{"compound": "a-SiO₂ (1 OH per 6 Si, Si₃₆O₇₅H₆ supercell)", "system": "reaction Si-OH + HBr → Si-Br + H2O of one molecule with one Si-OH bond, one site selected for low TS energy, d(Si–O) = 1.61 Å, ∠Si–O–H = 125°, attacked Si with 4 O neighbors, leaving O with 1 H and 1 Si", "method": "r2SCAN on r2SCAN+rVV10 geometries", "remark": "the same calculation in r2SCAN+rVV10 missed its lab check on reaction energies; the glass is a bond-switching model", "E_products − E_reactants (free molecule and empty glass as reactants, byproduct removed to the gas phase) [eV]": 0.71}
{"compound": "reaction Ta(NH2)Cp(CO)2* → Ta(NH2)Cp(CO)* + CO* on N-terminated ε-TaN(10-11)", "method": "r2SCAN+rVV10//rev-vdW-DF2", "remark": "this method puts whole depositions too far uphill", "ΔEr (each adsorbed species calculated separately) [eV]": -0.55}
{"compound": "F atom transfer from adsorbed SiClF₃ to the Si-terminated Mo₅Si₃(110) surface, leaving SiClF₂*", "method": "optB88-vdW//rev-vdW-DF2", "remark": "not checked against measurements", "ΔEr (each adsorbed species calculated separately) [eV]": -0.49}
{"compound": "the reaction acac* + HI* → Hacac* + I* on Cu(111)", "system": "Hacac: acetylacetone (enol), acac: acetylacetonate", "method": "rev-vdW-DF2", "remark": "not checked against measurements", "ΔEr (each adsorbed species calculated separately) [eV]": -1.69}
{"compound": "hydroxylated monoclinic HfO2(-111), with 2.3 terminal OH and 2.3 bridging OH per nm²", "system": "reaction O-H* + BBr3 → O-BBr2* + HBr (first ligand exchange), 1.31 nm² cell", "method": "r2SCAN+rVV10", "remark": "not checked against measurements", "ΔE_rxn (separated reactants → separated products) [eV]": -0.99, "ΔE_rxn (separated reactants → separated products, best site found) [eV]": -2.50}
{"compound": "fluorine loss from adsorbed SiF₃N(CH₃)₂ (SiF₃N(CH₃)₂* → SiF₂N(CH₃)₂* + F*) on the Ni/Si-terminated NiSi(010) slab with bulk axes b < a < c", "method": "r2SCAN+rVV10//rev-vdW-DF2", "remark": "not checked against measurements", "ΔEr (each adsorbed species calculated separately) [eV]": -1.24}
{"compound": "dissociation of adsorbed CH₃CNH into adsorbed CH₂CNH and H on Pt(111)", "method": "RPBE//rev-vdW-DF2", "remark": "not checked against measurements", "ΔEr (each adsorbed species calculated separately) [eV]": 0.84}
{"compound": "reaction Al(hfac)(CH3)* → Al(hfac)* + CH3* on Al/Cu-terminated θ-CuAl2(101)", "system": "hfac: hexafluoroacetylacetonate", "method": "RPBE//rev-vdW-DF2", "remark": "this method puts whole depositions too far uphill", "ΔEr (each adsorbed species calculated separately) [eV]": 0.48}
{"compound": "SiH₄* dissociation to SiH₃* + H* on the (100) face of Ni-terminated δ-Ni₂Si, axes chosen so that b < a < c, carrying 5.7 Cl per nm²", "system": "periodic surface cell of 1.05 square nanometres", "method": "optB88-vdW//rev-vdW-DF2", "remark": "not checked against measurements", "ΔEr (each adsorbed species calculated separately) [eV]": -0.12}
{"compound": "otherwise H-saturated Ge(110)", "system": "reaction Cl* + H* → HCl(g) (recombinative desorption) at two top atoms that face each other across a trough (Ge-Cl and Sn-H), 1.36 nm² simulation cell", "method": "rev-vdW-DF2//r2SCAN+rVV10", "remark": "not checked against measurements", "ΔE to the non-interacting products (reaction energy) [eV]": 1.61}
{"compound": "reaction Ru(CH2CHCHCH2)(PhEt)* → Ru(CH2CHCHCH2)* + PhEt* on Ru(0001)", "system": "PhEt: ethylbenzene", "method": "RPBE//rev-vdW-DF2", "remark": "this method puts whole depositions too far uphill; a bond is so stretched that an adsorbate may be little more than its pieces", "ΔEr (each adsorbed species calculated separately) [eV]": -0.75}
{"compound": "a-SiOCN containing 11 at.% H (Si₄₀O₄₀N₁₈C₁₀H₁₄ cell)", "system": "reaction Si-C + HBr → Si-Br + H-C of one molecule with one Si-C bond, at a 1.98 Å bond chosen for low transition-state and product energies, attacked Si: 2 O + 1 N + 1 C, leaving C: 2 H + 2 Si at 97°, 109° and 140° to the bond", "method": "r2SCAN+rVV10", "remark": "this method missed its lab check on reaction energies; the glass is a bond-switching model", "energy change on reaction, starting from the free gas and the gas-free glass (negative when favoured) [eV]": -2.68}
{"compound": "elementary step SiH₃CH₃* → CH₃* + SiH₃* on the Co/Si termination of CoSi(100) in the presence of 13.7 preadsorbed Si atoms/nm²", "system": "periodic surface cell of 1.17 square nanometres", "method": "optB88-vdW//rev-vdW-DF2", "remark": "not checked against measurements", "ΔEr (each adsorbed species calculated separately) [eV]": -1.11}
{"compound": "hydroxylated wurtzite ZnO (0001) bearing 5.6 bridging OH/nm²", "system": "reaction O-ZnCl* + H2O → O-Zn(OH)* + HCl (co-reactant's ligand exchange; following O-H* + ZnCl2 → O-ZnCl* + HCl; the grafted Zn is bonded to one O and one OH of the surface), computational cell spanning 1.08 nm^2", "method": "r2SCAN+rVV10", "remark": "not checked against measurements; the polar slab has an unscreened field; the reference surface relaxed to a lower form; the surface rearranged as it relaxed", "ΔE_rxn (separated reactants → separated products, best site found) [eV]": 0.86}
{"compound": "reaction Si3H8* → SiH3SiH2SiH2* + H* on Si-terminated MnP-type RhSi(011) (axes b < a < c) precovered with 4.4 PF3 per nm²", "system": "periodic surface cell of 1.58 square nanometres", "method": "r2SCAN+rVV10//rev-vdW-DF2", "remark": "not checked against measurements; it may split as it lands", "ΔEr (each adsorbed species calculated separately) [eV]": -0.73}
{"compound": "reaction TiO(CH3CH(CH3)O)* → Ti(CH3CH(CH3)O)* + O* on N/Ti-terminated TiN(100)", "method": "rev-vdW-DF2", "remark": "this method puts whole depositions too far uphill", "ΔEr (each adsorbed species calculated separately) [eV]": 2.44}